Computed values

Crystal; Symmetry; System; Method; Remark; Surface energy γ [J/m²]
cubic Nb6RhAu(100); Pm-3, no. 200; -; GGA-PBEsol; -; 2.59
monoclinic Zn17CrW18N36(111); C2/m, no. 12; -; r²SCAN; perhaps lowered by a distortion; 2.07
trigonal YMg2Au3(11-20); P-3m1, no. 164; -; r²SCAN; -; 1.05
Gd2Os; Pnma; (001) surface; r2SCAN+rVV10; -; 1.13
orthorhombic vanadium(II) oxide(010); Pmmn, no. 59; -; r²SCAN; -; 1.41
Zr2Ni3Si; P63/mmc; (0001) surface, no spin; r²SCAN; -; 2.07
tetragonal Cu2AuAsTe4(211); I-42m, no. 121; -; r2SCAN+rVV10; -; 0.41
tetragonal Ba2ZnGe2O7(001); P-42_1m, no. 113; -; r²SCAN; -; 0.92
triclinic Ba7MgW8N24(111); P1, no. 1; -; r²SCAN; -; 0.80
Zn2SnSiN4; Pc; (210) surface; r2SCAN+rVV10; may be polar; 2.08
orthorhombic BiTa3Nb8O28F4(011); Cmmm, no. 65; -; r²SCAN; -; 1.42
rhombohedral Ag16OsTa15O48(10-14); R-3, no. 148; -; r²SCAN; -; 1.25